First-principles data

Compound; Symmetry; Case; Functional; Result
ordered In₀.₅Ga₀.₅Sb; P-4m2, No. 115; neutral Sb vacancy (next to 2 Ga and 2 In), 24-site supercell; RPBE; theoretical gap between filled and empty levels 0.000 eV
Hf₂N₄TiZr; Pmm2, No. 25; neutral N vacancy (site 1 of 4), supercell size: 32 atoms, reference: pure elements; PET-OMat-S (machine-learned potential); formation energy 3.62 eV
Fe₂NiPt; Pmmm, No. 47; (110) face, 8.5 Å thick; PBEsol; surface energy 2.22 J/m2
rock salt scandium nitride; -; S substitutional on N, 1-in-16 replacement; MACE-MPA-0 (machine-learned potential); substitution energy 0.78 eV